Calculated properties

Bi diffusion along the coincidence interface of Rh(111) with Ti-terminated TiN(111), matched at 16:13 surface cells, rotated by 13.9°, TiN strained by -0.4% and -0.4% / GGA-PBEsol (remark: the same calculation in r2SCAN missed its lab check; an idealized interface) / migration barrier of the pair of substitutional Bi and a vacancy on Rh sites (along [-101]): 2.25 eV / migration barrier of the pair of substitutional Bi and a vacancy on Rh sites (along [1-21]): 2.25 eV